Calculated properties

At the RPBE level, Ni-substituting Ta at the [001] symmetric tilt Σ5 (310) grain boundary in CsCl-type NiAl (area per solute atom of 0.78 nm²) (remark: not checked against measurements) shows a solute segregation energy to the energetically preferred site from a substitutional site in bulk NiAl (negative if bound) of -1.83 eV.